When D019 SnTi<sub>3</sub> (at 12 GPa) is calculated with PET-OMAD-S (machine-learned potential), the atomic volume is 15.9 Å3/atom.